gaseous Se(NEt2)(OH), name: (diethylamido)(hydroxo)selenium by ωB97M-V//ωB97X-D3(BJ) (remark: not checked against measurements) → ionization energy without geometry relaxation 8.47 eV, EA_ad 0.24 eV, VDE of the anion 2.07 eV
gaseous Te(NH2)(OtBu), name: amido(tert-butoxo)tellurium by PBE0-D3(BJ)//ωB97X-D3(BJ) (remark: not checked against measurements) → ionization energy without geometry relaxation 7.88 eV, AIE 7.48 eV, EA_ad 0.71 eV, VDE of the anion 2.17 eV